DFT results

Crystal & System & Functional & Closest bonding distance of adsorbate O to surface Pt [angstrom] \\
\hline
MeOH adsorbed on Pt(111), with a quarter layer of O in fcc hollows (2×2) & not dissociated, surface concentration 0.94E14 cm-2 & rev-vdW-DF2 & 2.32 \\